InGaZnO4 (amorphous, quench rate = 270 K/ps), O atom (bonded to 3 Ga; 2.93 Å from the defect) at an O vacancy (charge +2; the missing O was bonded to 1 Ga and 2 Zn; nearest metals Zn at 2.2 Å, Zn at 2.4 Å, Ga at 2.5 Å, Ga at 2.7 Å and Ga at 2.7 Å) by r2SCAN (remark: not checked against measurements; a learned potential made the glass; includes a lasting rearrangement of the glass; without the cell's charged background, about 0.2 eV higher per unit of positive charge; with the core hole its sign may differ) -> initial-state O 1s core-level binding energy shift relative to the O average in the defect-free film 0.28 eV, initial-state contribution to the O 1s binding energy shift, referenced to the same atom with no defect present 0.14 eV
amorphous SiO2 slab terminated with OH at an areal density of 4.1 nm⁻², etch step (*O)Si(OH)3 + H3PO4(g) → *OH + Si(OH)3(OPO(OH)2)(g) (H3PO4 breaking the last Si-O back bond; once the site has reacted with 2 H2O), four-coordinate Si site, Si-O = 1.61/1.61/1.63/1.65 Å in the initial state, 1.63 Å bond dissociates, 1.45 nm² periodic cell by HSE06-D3(BJ)//r²SCAN+rVV10 (remark: one patch of a glass that a learned potential made; one site of one small amorphous model; the surface is metastable, as it has a lower form) -> E_LUMO of the reacted slab (E_vac = 0, any gas product removed) -1.43 eV
diamond cubic Si, Co_Si defect, lowest formation energy configuration for each q by HSEsol -> minimum principal component of the elastic dipole tensor for q = 0 (positive = expansive) -5.9 eV, median of the three elastic dipole tensor eigenvalues for the defect with charge 0 (positive when the crystal tends to expand) -5.9 eV, largest eigenvalue of the defect force-dipole tensor at charge 0 (positive when the defect expands the lattice) 3.0 eV
Mo(110) with a terrace F coverage of 0.9 nm⁻², etch step *MoF2 + *F → MoF3(g) (the Mo is an adatom, and takes F from the terrace), periodic surface cell, 1.12 nm² in area by transition-state theory on r²SCAN+rVV10 (remark: not checked against measurements; the products lie above the transition state) -> base-10 logarithm of the rate constant over the barrier, in s⁻¹, at 25 °C -1.5, base-10 logarithm of the rate constant over the barrier, in s⁻¹, at 250 °C 4.7, base-10 logarithm of the rate constant over the barrier, in s⁻¹, at 600 °C 7.9